With DFT (PBEsol), we obtain for LiDy₂Si₂ in P4/mbm a formation energy of -0.68 eV per atom.

Calculations on GaV₄N₃ in P6̄m2 with DFT-LDA yield a formation energy of -1.26 eV per atom.

With r2SCAN+U, we obtain for Na₃Li₂Cu₃Ti₄O₁₂ in C2/m a formation energy of -2.44 eV per atom.

With vdW-DF-cx, we obtain for AcBr₂F in R3m a formation energy of -2.85 eV per atom.